Computed values

DFT (r2SCAN) gives tetragonal Sr2FeScAsO3 (space group P4/nmm) a bulk-to-shear modulus ratio of 1.68, a longitudinal sound velocity of 5.67 km/s, a transverse wave speed cT of 3.27 km/s, a vm of 3.63 km/s, a Debye temperature of 425 K and a minimum lattice contribution to the thermal conductivity of 1.1 W m⁻¹ K⁻¹.